1. LaYTa2O8 [C2]: AM05 calculated energy band gap 3.95 eV
2. Bi3Tl2Pt4I3 [Cm]: r2SCAN+D3(BJ) (remark: doubtful: the gap is so narrow that the bands may be crossed or inverted) calculated energy band gap 0.14 eV
3. SiGe2P4 [P21/m]: optB86b-vdW calculated energy band gap 0.00 eV
4. TaP4 [P4/mmm], (101) facet, d_slab = 10.8 Å: r2SCAN calculated energy band gap 0.00 eV